| compound | case | theory | remark | ¹⁷O QCC (C_Q) [MHz] | quadrupolar asymmetry |
|---|---|---|---|---|---|
| amorphous Ga-Zn oxide (Ga:Zn = 5:1) | O atom (bonded to 3 Ga and 1 Zn; 2.43 Å from the defect) at an O vacancy (charge +2; the missing O was bonded to 3 Ga; nearest metals Ga at 2.6 Å, Ga at 2.7 Å, Ga at 2.8 Å, Ga at 3.0 Å and Ga at 3.4 Å) | r2SCAN | such values missed their lab check; a learned potential made the glass; the sign means little, as η is near 1 | 4.72 | 0.96 |